First-principles data

We ran PBEsol on Co2NiCu2Al5 in P4mm, tetragonal and found that its ΔEf is -0.49 eV per atom. When NbMoS3Se in Cm is calculated with PBE+D3(BJ), the ΔEf is -1.01 eV per atom.